| Formula | Space group | Case | Theory | Remark | Result |
|---|---|---|---|---|---|
| Mg2CoSn | P63/mmc | - | r2SCAN meta-GGA | without LO-TO splitting | top zone-centre optical mode 290 cm-1 |
| TiMoGe | I4/mmm | - | MACE-MPA-0 (machine-learned potential) | doubtful: the cell is unstable against strain in DFT | elastic constant C44 76.79 GPa; νH 0.379 |
| CdZn6S7 | R3m | - | r2SCAN meta-GGA | - | lowest zone-center optical phonon frequency (negative if imaginary) 31.70 cm-1; mean phonon thermal conductivity κph at a temperature of 300 K 12.83 W m-1 K-1; κL perpendicular to c at 300 K 14.50 W m-1 K-1; κL,c(300 K) 9.496 W m-1 K-1; mean phonon thermal conductivity κph at 300 K, excluding phonon-isotope scattering 13.65 W m-1 K-1 |
| BiGaO3 | Cm | +1% biaxial strain in the (001) plane | HSE06 hybrid DFT | - | calculated VBM–CBM gap 3.5 eV |
| LuScNb2O8 | I-4m2 | - | MACE-MPA-0 (machine-learned potential) | - | mean atomic volume 14 A^3/atom |
| Pd2PtSn4 | C2/m | - | MACE-MPA-0 (machine-learned potential) | - | E_f -0.5 eV atom⁻¹ |
| Cu2HgGeS2Te2 | C2 | +2% biaxial strain in the (010) plane | DFT-LDA | - | strain-induced change in total energy 3.850 meV atom⁻¹; mean in-plane stress σ∥ (positive = tensile) 1.386 GPa |
| Ba2MgCu | R3m | - | SCAN | - | mean atomic volume 42 A^3/atom |
| Ca2Au3Ga | Pmm2 | - | GGA-PBEsol | - | lowest zone-center optical phonon frequency (negative if imaginary) 47.79 cm-1 |
| Ni2Al | Cmc21 | at 2.5 GPa | DFT-LDA | - | density of states within about 0.2 eV of the Fermi energy 0.705 states/eV per atom |
| HgRhNiIn | F-43m | - | MS-B86bl | - | E_f 0.0 eV atom⁻¹ |
| Sr2PdPt | R3m | - | HSE06 hybrid DFT | - | elastic Debye temperature θD 129.2 K |